Ga₄Al₃As₇ in P1, no. 1, point defect Asᵢ⁰, relative to the pure elements, supercell of 42 atoms by PET-OMat-S (machine-learned potential) → formation enthalpy 3.09 eV
La₂Au₄Ga₃Sb in P-4m2, no. 115, point defect Ga_Au⁰ (site 2 of 3), relative to the pure elements, supercell of 30 atoms by SevenNet-l3i5 (machine-learned potential) (remark: doubtful: it relaxed to a cell whose proportions differ from the given one's by over 8%) → formation enthalpy 0.20 eV
CoNiCu in P4mm, neutral Co vacancy (next to 4 Co and 8 Cu), 54-atom cell, from the pure elements by DFT (PBEsol) → formation enthalpy 1.11 eV
Mg₃Y₃Ag₂Zn in P31m, no. 157, point defect Mg_Ag⁰, relative to the pure elements, supercell of 27 atoms by optPBE-vdW (remark: doubtful: it includes the strain energy of another functional's geometry) → formation enthalpy 1.00 eV
ZrTa₂Pt₂Se₁₀ in P-3m1, no. 164, point defect v_Pt⁰, relative to the pure elements, supercell of 45 atoms by r2SCAN+D3(BJ) → formation enthalpy 3.53 eV
Au4In3Sb in I4/mmm, neutral Au vacancy (next to 5 In and 1 Sb), 32-atom cell, from the pure elements by DFT (PBEsol) → formation enthalpy 0.62 eV
LaCoZn in P31m, no. 157, point defect Arᵢ⁰, relative to the pure elements, supercell of 27 atoms by OFR2 (remark: doubtful: it includes the strain energy of another functional's geometry) → formation enthalpy 3.25 eV
ordered In₀.₅Ga₀.₅P₀.₅As₀.₅ in P2, no. 3, point defect v_P⁰ (site 1 of 2), relative to the pure elements, supercell of 24 atoms by r2SCAN meta-GGA → formation enthalpy 2.74 eV
BaMg₂Sb₂ in I4/mmm, no. 139, point defect v_Ba⁰, relative to the pure elements, supercell of 45 atoms by r2SCAN+D4 (remark: doubtful: it includes the strain energy of another functional's geometry) → formation enthalpy 4.03 eV
Tl5Te3 in I4/mcm, neutral Tl vacancy (6-fold site), 32-atom cell, Tl-rich by PET-OMat-S (machine-learned potential) → formation enthalpy 1.22 eV
La₄Sb₃O₄ in C2, no. 5, point defect v_Sb⁰ (8-fold site), relative to the pure elements, supercell of 33 atoms by HSE06 hybrid DFT (remark: doubtful: it includes the strain energy of another functional's geometry) → formation enthalpy 0.17 eV
FePtPdNi in Amm2, no. 38, point defect v_Ni⁰ (site 1 of 2), relative to the pure elements, supercell of 32 atoms by BEEF-vdW (remark: doubtful: it includes the strain energy of another functional's geometry) → formation enthalpy 1.25 eV
Sb3AsTe3 in C2/m, neutral Li interstitial, 42-atom cell, from the pure elements by r2SCAN+D3(BJ) → formation enthalpy -0.79 eV
MgPbSnS3 in P3m1, neutral Mg vacancy, 24-atom cell, from the pure elements by HSE06 hybrid DFT → formation enthalpy 2.41 eV
Mg₃Y₃PdCuAl in P3, no. 143, point defect Pd_Mg⁰, relative to the pure elements, supercell of 27 atoms by BEEF-vdW (remark: doubtful: it includes the strain energy of another functional's geometry) → formation enthalpy -0.88 eV
Ta₄Mo₃Ir in Pmmm, no. 47, point defect v_Mo⁰ (8-fold site), relative to the pure elements, supercell of 32 atoms by DFT (PBEsol) → formation enthalpy 3.33 eV
Zn6S2SeTe3 in Cm, neutral Te vacancy (site 3 of 3), 36-atom cell, from the pure elements by DFT (PBEsol) → formation enthalpy 2.56 eV
Mo₃ReS₄Se₄ in Pmm2, no. 25, point defect Hᵢ⁰, relative to the pure elements, supercell of 24 atoms by SCAN (remark: doubtful: it includes the strain energy of another functional's geometry) → formation enthalpy 1.44 eV
MgSc2Hf in R-3m, neutral Hf vacancy, 36-atom cell, from the pure elements by r2SCAN+rVV10 → formation enthalpy 2.41 eV
Y₃Zr₂N₄ in P-3m1, no. 164, point defect v_N⁰ (site 2 of 2), relative to the pure elements, supercell of 36 atoms by r2SCAN-L (remark: doubtful: it includes the strain energy of another functional's geometry) → formation enthalpy 4.07 eV
Ga₉NAs₈ in P31m, no. 157, point defect v_Ga⁰ (site 3 of 4), relative to the pure elements, supercell of 36 atoms by DFT (PBEsol) (remark: doubtful) → formation enthalpy 3.03 eV
InGa6P2As5 in Imm2, neutral Cu interstitial, 28-atom cell, from the pure elements by r2SCAN+D4 → formation enthalpy 2.26 eV
Ca₃Au₂Zn₂Sb₄ in P-3m1, no. 164, point defect Sb_Zn⁰, relative to the pure elements, supercell of 44 atoms by MACE-MPA-0 (machine-learned potential) → formation enthalpy 1.19 eV
Engel's salt (KMgH₉C₂O₁₀), point defect Hᵢ⁰, relative to the pure elements, supercell of 46 atoms by DFT (PBEsol) → formation enthalpy 2.53 eV
Y₂AgAl₈ in P4/mmm, no. 123, point defect v_Y⁰, relative to the pure elements, supercell of 33 atoms by r2SCAN meta-GGA → formation enthalpy 2.38 eV
GeSi₇C₇Sn in Pmm2, no. 25, point defect Fᵢ⁰, relative to the pure elements, supercell of 32 atoms by PET-MAD-S 1.6 (machine-learned potential) → formation enthalpy -0.70 eV
Pt5Sn in Cmmm, neutral Pt vacancy (site 2 of 3), 36-atom cell, Sn-rich by DFT (PBEsol) → formation enthalpy 0.68 eV
Sc₂In₃GaN₆ in Pm, no. 6, point defect v_Sc⁰ (site 1 of 2), relative to the pure elements, supercell of 24 atoms by HSE06 hybrid DFT (remark: doubtful: it includes the strain energy of another functional's geometry) → formation enthalpy 10.27 eV
Hf5Ga2N3 in R-3m, neutral Hf interstitial, 40-atom cell, from the pure elements by r2SCAN meta-GGA → formation enthalpy 2.28 eV
Ta₅BGe₃ in P6₃/mcm, no. 193, point defect v_Ta⁰ (17-fold site), relative to the pure elements, supercell of 36 atoms by SOGGA (remark: doubtful: it includes the strain energy of another functional's geometry) → formation enthalpy 2.66 eV
Na₂YInI₆ in R3, no. 146, point defect v_Na⁰ (site 2 of 2), relative to the pure elements, supercell of 30 atoms by r2SCAN meta-GGA → formation enthalpy 2.92 eV
ScPtAl in Pnma, no. 62, point defect Sc_Pt⁰, relative to the pure elements, supercell of 24 atoms by DFT-LDA (remark: doubtful: it includes the strain energy of another functional's geometry) → formation enthalpy 3.81 eV